DFT results

orthorhombic Ni₂ZrMg [Immm] by HSE06 => calculated bandgap 0.00 eV
tetragonal Sc₃S₄ [I4/mmm], +0.8% biaxial strain in the (100) plane by r2SCAN => electronic density of states near the Fermi level (within about 0.2 eV) 0.279 states/eV per atom, E(ε) − E(0) 1.743 meV/atom, direction-averaged in-plane stress σ_ip (positive for tension) 1.703 GPa